Nb<sub>6</sub>GaSn (Pm-3)
functional: MS2
density of states within about 0.2 eV of the Fermi level: 1.497 states/eV per atom

La<sub>2</sub>Ni<sub>4</sub>CuSi<sub>3</sub> (P-4m2), -0.5% biaxial strain parallel to (110)
functional: PBEsol
density of states within about 0.2 eV of the Fermi level: 0.695 states/eV per atom
energy relative to the unstrained cell: 0.174 meV/atom
mean in-plane stress, positive in tension: -0.485 GPa